Calculated properties

K3BAs2 [C2/c] by rev-vdW-DF2 -> cell volume per atom 30 A^3/atom
Ni$_{3}$RuSi$_{4}$ [Pm, monoclinic] by r²SCAN -> electron-phonon resistivity at 300 K 25 μΩ cm
Sc$_{5}$BiSb$_{4}$ [C2/m, monoclinic] by r²SCAN -> net spin moment 0.0 μB per atom
LiSrSb [Pnma, orthorhombic] by G0W0@r²SCAN -> G0W0 Fermi surface complexity factor for holes 1.0, single-shot GW effective mass of holes in the lightest direction 0.20 m0, m$_{h}$* (G0W0, heaviest direction) 0.60 m0, assured p-type complexity factor calculated with G0W0 1.0, assured G0W0 hole DOS effective mass 0.34 m0
CrBr$_{3}$ [P6$_{3}$/mcm, hexagonal] by r²SCAN+U+rVV10 -> 4-phonon to total scattering rate ratio τ$_{4ph}$⁻¹/τ$_{tot}$⁻¹ for heat-carrying modes (phonon BTE, r2SCAN+U, 300 K) 24.4 %, phonon mean free path at 50% cumulative lattice thermal conductivity at 300 K (BTE, r2SCAN+U) 27.8 nm
LaTeF [P63/mmc], (21-30) surface by r²SCAN -> surface energy 0.6 J m⁻²
HfH$_{2}$Te [R3m, rhombohedral], gap: HSE06, wavelength: 1550, thickness: 500 by an independent-particle absorption spectrum (r²SCAN+rVV10, shifted to HSE06's gap) -> computed energy of the absorption threshold above the fundamental gap 0.53 eV, refractive index at 1550 nm 4.24, optical birefringence at 1550 nm 0.795
AgGe$_{4}$Te$_{5}$ [I4/mmm, tetragonal] by r²SCAN -> net spin moment 0.0 μB per atom
Sr$_{4}$Al$_{2}$O$_{6}$(O$_{2}$) [P1, triclinic] by r²SCAN -> bulk modulus B 64 GPa
Ti$_{4}$NiBi$_{2}$ [I4/mcm, tetragonal] by r²SCAN+rVV10 -> cell volume per atom 19 A^3/atom
In$_{2}$O(PO$_{4}$) [P$\bar{1}$, triclinic] by r²SCAN+rVV10 -> ΔH$_{f}$ -2.1 eV atom⁻¹
Co$_{8}$Pt$_{3}$ [C2/m, monoclinic] by r²SCAN+rVV10, from the optical spectrum -> plasma frequency of the conduction electrons 5.42 eV